monoclinic TiTa [P21/m] was studied in r2SCAN meta-GGA, where its bulk modulus equals 147 GPa.

a (110)-oriented tetragonal AgCu2SbS4 surface [I-42m] was studied in r2SCAN+rVV10, where its surface energy equals 0.5 J/m².

Within r2SCAN with the gap of HSE06, with independent particles, orthorhombic CuAlSeS [I212121] is found to have a film's extinction coefficient k at 193 nm of 0.94 and a film's refractive index n at 193 nm of 2.55.

Within phonons alone in r2SCAN, at 300 K, tetragonal Sc4GeSe3 [I4/mmm] is found to have a mean free path of electrons at 300 K in r2SCAN, with any correction for spin-orbit coupling of 7.1 nm and a phonon-limited resistivity at 300 K in r2SCAN, with any correction for spin-orbit coupling of 24.15 μΩ cm.